With r2SCAN+rVV10, we obtain for Li4PmTb3Te8 (R-3m, no. 166) an n-type DOS effective mass of 0.94 m_0, a Nc at 300 K of 2.3e+19 cm⁻³, an energy separation to the next conduction band of 0.00 eV, a hole effective mass mp* of 0.55 m_0, a hole density-of-states effective mass of 1.3 m_0 and an effective density of states in the valence band at 300 K of 3.8e+19 cm⁻³.
Calculations on Rb3ErTm2Te6 (C2/m, no. 12) with r2SCAN+rVV10 (remark: 4f levels left out) yield an E_above_hull of 0.0 meV per atom and a ρ_calc of 5.89 g cm⁻³.
With DFT (r2SCAN), we obtain for Rh5Ge7 (I4mm) a minimum rhodium–germanium bond distance d_min of 2.37 Å.
With DFT (r2SCAN), we obtain for KLaZnS3 (Pnma, no. 62) a minimum zinc–sulfur bond distance d_min of 2.30 Å, a minimum lanthanum–sulfur bond distance d_min of 2.89 Å and a minimum potassium–sulfur bond distance d_min of 3.19 Å.
With DFT (r2SCAN), we obtain for BaIr5Si3 (Cmcm, no. 63) an unscreened Drude plasma energy of 2.52 eV, a lowest principal unscreened plasma frequency of 1.68 eV, a solar absorptance of an opaque sample of 45 %, a visible transmittance T_vis at a film thickness of 10 nm of 25 %, a spectral width of the hyperbolic regime of 0.00 eV and a mean interband ε″ (800–2500 nm) of 40.
With r2SCAN+rVV10, we obtain for C28H32CdN2O4P2S4 (P-1, no. 2) a mean Bader atomic volume of sulfur of 32.5 Å³.
Calculations on AgInGe2O6 (C2/c, no. 15) with DFT (r2SCAN) yield a shear modulus of 36.3 GPa, a Young's modulus E of 97.0 GPa, a transverse contraction ratio of 0.34, a ρ_calc of 5.91 g cm⁻³, an incompressibility K of 89.8 GPa and an A^U of 0.59.
With DFT (r2SCAN), we obtain for Li3Mg2RhO6 (C2/m) a ΔEf of -2.05 eV/atom.